* Sr2IrPt3Ga4 (P-4m2): r2SCAN+D3(BJ)+SOC density of states within about 0.4 eV of the Fermi level 0.393 states/eV per atom
* Sr3NbTi2O9 (P-3m1), O-site N (N_{O}) (next to 2 Ti), substituted fraction x = 1/27: BLYP (remark: doubtful: it includes the strain energy of another functional's geometry) substitution energy 3.1 eV